* tetragonal ZnCd$_2$SeTe$_2$ (space group I$\bar{4}$m2): DFT-PBEsol calculated smallest direct gap 0.569 eV